sinoite (disilicon dinitride oxide), nearest-neighbor N_{O}–N_{O} pair, ground-state configuration in each charge state
functional: r2SCAN
remark: not checked against measurements
relaxation volume ΔV_rel of the +2 charge state, Fermi energy at the valence band edge: 8.7 Å³
ΔV_rel (q = +2, EF = EC): 30.0 Å³
slope of defect formation energy vs. (001) biaxial tensile strain, charge state +2, Fermi level at VBM: -129 meV/%
strain derivative of the defect formation energy under uniaxial tension along [100], charge state +2, Fermi level at the VBM: 37 meV/%

an extra Ag atom in amorphous Si2N2O, charge -1, Fermi level at mid-gap, mean over cells' lowest sites
functional: DD-PBE0 on r2SCAN geometries
remark: not checked against measurements; a learned potential made the glass; the guest binds to a flaw of the glass in some cells
solution energy relative to an isolated Ag atom: 0.08 eV